| Compound | Symmetry | Method | Bulk modulus B [GPa] |
|---|---|---|---|
| Ge1 N8 Si4 Sn1 | Pm | PET-OMat-S (machine-learned potential) | 185 |
| Ba1 Bi4 Hg2 Sr3 | Cm | MACE-MPA-0 (machine-learned potential) | 28 |